We ran r2SCAN on In5Ga2Sn2 (space group C2/m) and found that its cell volume per atom is 26.1 A^3/atom. We ran r2SCAN+rVV10 on BaUZrS6 (space group P-31c) and found that its cell volume per atom is 28.1 A^3/atom. We ran r2SCAN on Sc6ZrIn3 (space group P21/m) and found that its cell volume per atom is 23.1 A^3/atom. We ran r2SCAN+rVV10 on CsPdPaTe3 (space group P21/m) and found that its cell volume per atom is 35.3 A^3/atom. When Na2CaHgF8 (space group P2/m) is calculated with r2SCAN, the cell volume per atom is 13.2 A^3/atom. We ran r2SCAN+U on Cs2NpI2Br4 (space group I4/mmm) and found that its cell volume per atom is 42.4 A^3/atom. When Ni5Al (space group C2/m) is calculated with r2SCAN, the cell volume per atom is 10.8 A^3/atom. When Li2CuPdF6 (space group P1) is calculated with r2SCAN, the cell volume per atom is 11.1 A^3/atom. We ran r2SCAN+rVV10 on Cs3Rb3CdI8 (space group R-3m) and found that its cell volume per atom is 53.5 A^3/atom. We ran r2SCAN+rVV10 on Al2AmSe4 (space group Cccm) and found that its cell volume per atom is 25.6 A^3/atom. We ran r2SCAN on SrPd2Sn3 (space group C2/m) and found that its cell volume per atom is 23.5 A^3/atom. We ran r2SCAN on HfCrCo (space group Imma) and found that its cell volume per atom is 14.4 A^3/atom.